Simulation summary

| Compound | System | Functional | Remark | Nuclear quadrupole coupling constant C_Q of ⁷¹Ga [MHz] | EFG asymmetry parameter η |
|---|---|---|---|---|---|
| low-density amorphous InGaZnO$_{4}$ (4.75 g/cm³) | Ga atom (bonded to 4 O; 3.70 Å from the defect) at an O vacancy (charge 0; the missing O was bonded to 2 In, 1 Ga and 1 Zn; nearest metals Ga at 2.0 Å, Zn at 2.5 Å, In at 2.6 Å, In at 2.9 Å and Zn at 3.3 Å) | r2SCAN meta-GGA | such values missed their lab check; a learned potential made the glass | 20.4 | 0.43 |